Calculated properties

r2SCAN run on Zr3Al3C5(0001) slab [P6_3/mmc] finished: specific surface energy = 1.78 J/m²